We ran DFT (LDA) on the (100) surface of AlIn$_{2}$As$_{3}$ (No. 119) (thickness t = 8.5 Å) and found that its ionisation energy is 5.20 eV.
When Sn-site Ge ($\mathrm{Ge_{Sn}}$) in Sn$_{2}$HfSiO$_{8}$ (No. 12) (1 out of 6) is calculated with mBJ, the calculated max. energy gap near E$_{F}$ is 3.826 eV and the calculated occupied-unoccupied gap is 3.826 eV.